Within DFT (PBEsol), YTi2Al6 [P6/mmm] is found to have a theoretical Eg of 0.00 eV.